First-principles data

Bi2GaScO6 [R3]
functional: MACE-MPA-0 (machine-learned potential)
G_Hill: 40.86 GPa
VRH Young's modulus: 106.7 GPa
highest zone-center phonon frequency of the computed cell: 617.9 cm^-1
ΔE_mix vs. R3c ScBiO3 and R3c GaBiO3: 4.479 meV/atom
Poisson's ratio (Voigt–Reuss–Hill average): 0.305
vL (polycrystal): 4.337 km/s

CdHgZn2Se4 [Pm]
functional: PBEsol
G_Hill: 19.94 GPa
VRH Young's modulus: 53.53 GPa
highest zone-center phonon frequency of the computed cell: 210.2 cm^-1

Gd8O8Se3S [P-3m1]
functional: SevenNet-l3i5 (machine-learned potential)
G_Hill: 49.51 GPa
VRH Young's modulus: 128.0 GPa
elastic stiffness c11: 163.8 GPa
elastic stiffness c12: 75.79 GPa
elastic stiffness c13: 69.84 GPa
elastic stiffness c33: 167.2 GPa

SnSi5 [P2_1/m]
functional: PET-MAD-S 1.6 (machine-learned potential)
G_Hill: 46.20 GPa
VRH Young's modulus: 115.5 GPa
highest zone-center phonon frequency of the computed cell: 496.9 cm^-1
Poisson's ratio (Voigt–Reuss–Hill average): 0.250
empirical Vickers hardness estimate: 6.977 GPa
vL (polycrystal): 6.569 km/s

Mo2TaZrSi8 [C222]
functional: PET-OMAD-S (machine-learned potential)
G_Hill: 111.0 GPa
VRH Young's modulus: 273.6 GPa
highest zone-center phonon frequency of the computed cell: 426.6 cm^-1

CdMg2Cl6 [P-31m]
functional: PBE+D3(BJ)
G_Hill: 11.30 GPa
VRH Young's modulus: 28.82 GPa
highest zone-center phonon frequency of the computed cell: 312.6 cm^-1
ΔE_mix vs. P-3m1 MgCl2 and P-3m1 CdCl2: 7.227 meV/atom
Poisson's ratio (Voigt–Reuss–Hill average): 0.275

Sn4S5Se3 [R3m]
functional: PET-OMat-S (machine-learned potential)
G_Hill: 24.23 GPa
VRH Young's modulus: 59.40 GPa
elastic stiffness c11: 71.99 GPa
elastic stiffness c12: 21.07 GPa
elastic stiffness c13: 15.38 GPa
elastic stiffness c33: 77.45 GPa

V2NbTa3AsP5 [Cm]
functional: MACE-MPA-0 (machine-learned potential)
G_Hill: 119.1 GPa
VRH Young's modulus: 297.2 GPa
highest zone-center phonon frequency of the computed cell: 362.6 cm^-1
ΔE_mix vs. Cm Ta3Nb3AsP5 and Cm Ta3V3AsP5: 7.982 meV/atom

Pb2Hf2Sr2As [Cc]
functional: PET-OMAD-S (machine-learned potential)
G_Hill: 22.56 GPa
VRH Young's modulus: 58.34 GPa
highest zone-center phonon frequency of the computed cell: 196.2 cm^-1
Poisson's ratio (Voigt–Reuss–Hill average): 0.293
vL (polycrystal): 2.959 km/s
vt (polycrystal): 1.601 km/s

Bi4PO4Cl [C2/m]
functional: MACE-MPA-0 (machine-learned potential)
G_Hill: 22.38 GPa
VRH Young's modulus: 57.33 GPa

Y4P2SeS2 [P-42m]
functional: PET-MAD-S 1.6 (machine-learned potential)
G_Hill: 9.52 GPa
VRH Young's modulus: 26.90 GPa
highest zone-center phonon frequency of the computed cell: 372.8 cm^-1
ΔE_mix vs. P-43m Y4P2Se3 and P-43m Y4P2S3: -1.880 meV/atom
Poisson's ratio (Voigt–Reuss–Hill average): 0.412
vL (polycrystal): 4.326 km/s

RuNiGe2 [P21]
functional: PET-OMat-S (machine-learned potential)
G_Hill: 61.11 GPa
VRH Young's modulus: 161.8 GPa
Poisson's ratio (Voigt–Reuss–Hill average): 0.324
vL (polycrystal): 5.050 km/s
vt (polycrystal): 2.578 km/s
elastic-constant Debye temperature TD: 358.8 K

TiMo3CN [Imm2]
functional: MACE-MPA-0 (machine-learned potential)
G_Hill: 79.19 GPa
VRH Young's modulus: 210.8 GPa

V2ScK2CsO8 [P-3m1]
functional: CHGNet 0.3.0 (machine-learned potential)
G_Hill: 22.78 GPa
VRH Young's modulus: 58.33 GPa
elastic stiffness c11: 94.35 GPa
elastic stiffness c12: 40.51 GPa
elastic stiffness c13: 25.20 GPa
elastic stiffness c33: 52.02 GPa

SnGe2O6 [C2]
functional: SevenNet-l3i5 (machine-learned potential)
G_Hill: 16.53 GPa
VRH Young's modulus: 41.86 GPa
Poisson's ratio (Voigt–Reuss–Hill average): 0.266
vL (polycrystal): 3.485 km/s
vt (polycrystal): 1.968 km/s
elastic-constant Debye temperature TD: 261.0 K

Hg4K3CsSb4 [P2/m]
functional: PBEsol+D3
remark: doubtful: it relaxed to a cell whose proportions differ from the given one's by over 8%
G_Hill: 17.09 GPa
VRH Young's modulus: 42.05 GPa

HfWS4 [Imma]
functional: PET-OMAD-S (machine-learned potential)
G_Hill: 32.81 GPa
VRH Young's modulus: 83.27 GPa
highest zone-center phonon frequency of the computed cell: 361.9 cm^-1

CoNaF4 [Cmmm]
functional: PET-OMat-S (machine-learned potential)
G_Hill: 24.52 GPa
VRH Young's modulus: 63.16 GPa
Poisson's ratio (Voigt–Reuss–Hill average): 0.288
vL (polycrystal): 4.977 km/s
vt (polycrystal): 2.716 km/s
elastic-constant Debye temperature TD: 382.1 K

CaSr3Si8 [C222]
functional: PET-OMAD-S (machine-learned potential)
G_Hill: 38.64 GPa
VRH Young's modulus: 94.62 GPa
highest zone-center phonon frequency of the computed cell: 452.2 cm^-1
ΔE_mix vs. I41/amd SrSi2 and I41/amd CaSi2: 3.567 meV/atom
Poisson's ratio (Voigt–Reuss–Hill average): 0.225
vL (polycrystal): 5.661 km/s

Ga2InAl5P2As6 [Pm]
functional: GFN1-xTB (tight binding)
G_Hill: 28.40 GPa
VRH Young's modulus: 74.36 GPa
highest zone-center phonon frequency of the computed cell: 418.7 cm^-1
Poisson's ratio (Voigt–Reuss–Hill average): 0.309
empirical Vickers hardness estimate: 4.288 GPa
vL (polycrystal): 4.967 km/s

Cd6Mg2Se4TeS3 [Cm]
functional: MACE-MPA-0+D3(BJ) (machine-learned potential)
G_Hill: 13.13 GPa
VRH Young's modulus: 36.02 GPa
highest zone-center phonon frequency of the computed cell: 316.0 cm^-1
ΔE_mix vs. Pm MgCd3Se2Te2 and Pm MgCd3Se2S2: 0.691 meV/atom
Poisson's ratio (Voigt–Reuss–Hill average): 0.371
vL (polycrystal): 3.668 km/s

Ni2GeSi [P21/m]
functional: SevenNet-0 (machine-learned potential)
G_Hill: 34.59 GPa
VRH Young's modulus: 96.19 GPa

In2Sr4PN [Amm2]
functional: PET-OMat-S (machine-learned potential)
G_Hill: 14.08 GPa
VRH Young's modulus: 36.27 GPa
Poisson's ratio (Voigt–Reuss–Hill average): 0.288
vL (polycrystal): 3.343 km/s
vt (polycrystal): 1.824 km/s
elastic-constant Debye temperature TD: 193.5 K

ZnMgO2 [P3m1]
functional: PBEsol
G_Hill: 42.82 GPa
VRH Young's modulus: 115.8 GPa
elastic stiffness c11: 198.2 GPa
elastic stiffness c12: 112.5 GPa
elastic stiffness c13: 98.61 GPa
elastic stiffness c33: 169.4 GPa